compound; functional; remark; result
1H-NbS2 monolayer, free-standing, with one top-side S point vacancy and one Sr atom; rev-vdW-DF2; not checked against measurements; "activation energy for passing through the sheet from above, starting from the landing site 4.97 eV; crossing barrier from the lower face to the upper face, with the landed adatom as initial state 4.96 eV"
one Br atom on free-standing graphene with a single C vacancy whose 3 rim atoms are replaced by N; HSE06-D3(BJ) on r2SCAN+rVV10 geometries; "r2SCAN+rVV10 missed the one such barrier measured; bonds of the sheet break open; the atom probably desorbs more easily than it passes; partly strain, at r2SCAN+rVV10's lattice constant"; "penetration barrier through the sheet from the landing site 6.57 eV; penetration barrier relative to the lowest-energy binding site 6.59 eV"
single Zr atom on freestanding monolayer 1H-MoSe2 with an O_Se substitutional defect in the upper face; RPBE on r2SCAN+rVV10 geometries; "not checked against measurements; the top is a crossing of two electronic states; a trap on the path costs more to leave; from below, a trap on the path costs more to leave; the highest hop lies on one face, not in the crossing"; "activation energy for passing through the sheet from above, starting from the landing site 1.13 eV; crossing barrier from the lower face to the upper face, with the landed adatom as initial state 0.12 eV"
one Hf atom on free-standing single-layer h-BN with a tetravacancy (one N and its three neighbours) where O replaces each of the 6 rim atoms; RPBE on r2SCAN+rVV10 geometries; "not checked against measurements; assumes that the spin changes freely"; penetration barrier through the sheet from the landing site 0.62 eV
single Se atom on free-standing monolayer 1H-MoS2 with two S vacancies, one per face, as close together as possible; r2SCAN+rVV10; "r2SCAN+rVV10 missed the one such barrier measured; bonds of the sheet break open; only between two bound sites, not for getting free; assumes that the spin changes freely"; penetration barrier through the sheet from the landing site 3.60 eV
single Re atom on freestanding monolayer 1H-MoTe2 with a V_Mo defect; RPBE on r2SCAN+rVV10 geometries; "not checked against measurements; a trap on the path costs more to leave; leaving the opening costs more"; penetration barrier through the sheet from the landing site 0.42 eV
one In atom on free-standing pristine monolayer h-BN, at 6% biaxial tension; rev-vdW-DF2 on r2SCAN+rVV10 geometries; not checked against measurements; penetration barrier through the sheet from the landing site 6.76 eV